LAU-type SiO2 at 290 K and 3 bar by PBE-D3(BJ) → energy above the quartz form 11.5 kJ/mol per T